DFT results

hybrid DFT (HSE06) predicts that the niobium oxide arsenate(100) surface in P4/n (9.9-Å-thick slab) has an ionization potential of 8.77 eV.